DFT results

v2-sregTM gives the (110) surface plane of Li2PtAl [F-43m] (10.6 Å film) a theoretical band gap of 0.00 eV.